DFT results

formula; symmetry; system; method; remark; surface energy [J/m²]
RuIr₂NiAl₄ (110) surface; P4mm; 8.4 Å thick film; r2SCAN+rVV10; -; 2.48
BaPtAl₂ (112̄0) surface; R3m; 8.7 Å thick film; PBEsol; -; 0.93
Hf2BN; Cmcm; (100) surface, 8.3 Å film; r2SCAN+SOC; doubtful: it includes the strain energy of another functional's geometry; 2.82
La₂Ni₂In (100) surface; P4/mbm; 11.3 Å thick film; PET-OMat-S (machine-learned potential); -; 0.95
LiZrPtGa (110) surface; F4̄3m; 4.4 Å thick film; WC; doubtful: it includes the strain energy of another functional's geometry; 1.66
NiCuAl (010) surface; Cmcm; 11.7 Å thick film; HSEsol; doubtful: it includes the strain energy of another functional's geometry; 2.26
Ba2AgAuAs2; P-6m2; (11-20) surface, 9.1 Å film; r2SCAN+SOC; doubtful: it includes the strain energy of another functional's geometry; 0.74
RbNiBr₃ (101̄0) surface; P6₃/mmc; 18.8 Å thick film; r2SCAN+rVV10; not the ground state; 0.20
Sc₂MnC₂ (001) surface; C2/m; 10.8 Å thick film; PBEsol; -; 2.24
Ca3ZrPd4; P4/mmm; (110) surface, 4.8 Å film; HSE06; doubtful: it includes the strain energy of another functional's geometry; 0.79
Ta₃Mo₂ (110) surface; I4/mmm; 6.8 Å thick film; N12; doubtful: it includes the strain energy of another functional's geometry; 2.99
IrCo₇Ni₂ (100) surface; C2/m; 12.5 Å thick film; LDA; doubtful: it includes the strain energy of another functional's geometry; 3.56